Computed values

Calculations on a Sn–Te defect pair (Sn_Si–Te_Si) in elemental silicon (charge 0, atom: Te with 3 Si at 2.63 to 2.66 Å and 1 Sn at 2.85 Å, part of the defect) with r²SCAN ΔSCF (remark: such values missed their lab check, which had only other elements; one k-point can split like atoms by about 0.3 eV) yield an initial-state contribution to the Te 3d core-level shift relative to substitutional Te on the Si site in charge state +2 of -1.18 eV.